DFT results

single W adatom on α-cristobalite SiO2(101) with 4.9 Cl per nm², adsorption only, no surface reaction / HSE06+D3(BJ)//r2SCAN+rVV10 (remark: the same calculation in r2SCAN+rVV10 missed its lab check; rests on an intact structure that is metastable against reacting with the surface) / adsorption energy relative to the isolated gas-phase atom (positive = exothermic): 0.46 eV
Sb/graphene (single adatom), adsorption only, no surface reaction / rev-vdW-DF2 (remark: the same calculation in r2SCAN+rVV10 missed its lab check) / adsorption energy relative to the isolated gas-phase atom (positive = exothermic): 0.18 eV
a single Cu adatom on bare NiSi(010), in the setting Pnma, whose b is the shortest axis, including any reaction with the surface / r2SCAN+rVV10 (remark: this method missed its lab check; it reacts with the surface, and a lower structure may well be missing; the thin slab distorts; the surface is metastable, as it has a lower form) / adsorption energy relative to the isolated gas-phase atom (positive = exothermic): 4.25 eV
single Ru adatom on Si(100)-(2×1), with one NH2 and one H on each dimer, and every NH2 on the same side of the row, surface reaction allowed / r2SCAN+rVV10 (remark: this method missed its lab check; may include a change of the surface itself; an atom lies within the surface; it reacts with the surface, and a lower structure may well be missing) / adsorption energy relative to the isolated gas-phase atom (positive = exothermic): 5.02 eV
a single Ru adatom on W(110), with half a layer of O in threefold hollows (2×1), including any reaction with the surface / RPBE (remark: the same calculation in r2SCAN+rVV10 missed its lab check; it reacts with the surface, and a lower structure may well be missing) / adsorption energy relative to the isolated gas-phase atom (positive = exothermic): 4.43 eV
isolated Sb adatom on clean β-Mo2N(001), adsorption only, no surface reaction / RPBE (remark: the same calculation in r2SCAN+rVV10 missed its lab check) / adsorption energy relative to the isolated gas-phase atom (positive = exothermic): 3.83 eV
a single Rh adatom on bare bixbyite In2O3(111), including any reaction with the surface / r2SCAN+rVV10 (remark: this method missed its lab check; it reacts with the surface, and a lower structure may well be missing) / adsorption energy relative to the isolated gas-phase atom (positive = exothermic): 2.93 eV
single Rh adatom on a free monolayer of MoS2, with one top S in 16 missing, adsorption only, no surface reaction / r2SCAN+rVV10 (remark: this method missed its lab check) / adsorption energy relative to the isolated gas-phase atom (positive = exothermic): 4.73 eV
one Rh atom on the otherwise adsorbate-free, distorted (100) surface of cubic TaN, adsorption only, no surface reaction / RPBE (remark: the same calculation in r2SCAN+rVV10 missed its lab check; a soft, vacancy-free slab, unlike the real crystal) / adsorption energy relative to the isolated gas-phase atom (positive = exothermic): 3.85 eV
a single Ru adatom on 4H-SiC(0001), with one H on each top Si atom, including any reaction with the surface / HSE06+D3(BJ)//r2SCAN+rVV10 (remark: the same calculation in r2SCAN+rVV10 missed its lab check; it reacts with the surface, and a lower structure may well be missing) / adsorption energy relative to the isolated gas-phase atom (positive = exothermic): 2.93 eV
a single W adatom on fluorinated α-Al2O3(0001), with 15.3 bridging F per nm², unreacted with the surface / r2SCAN+rVV10 (remark: this method missed its lab check) / adsorption energy relative to the isolated gas-phase atom (positive = exothermic): 0.17 eV
Pd monomer on Co(0001), adsorption only, no surface reaction / RPBE (remark: the same calculation in r2SCAN+rVV10 missed its lab check) / adsorption energy relative to the isolated gas-phase atom (positive = exothermic): 2.84 eV